Si_W-V_Se defect pair in a free-standing 2H-WSe2 monolayer by HSE06 → most stable charge with Fermi level in mid gap 0.00 e, highest stable charge 1 e, lowest stable charge -1 e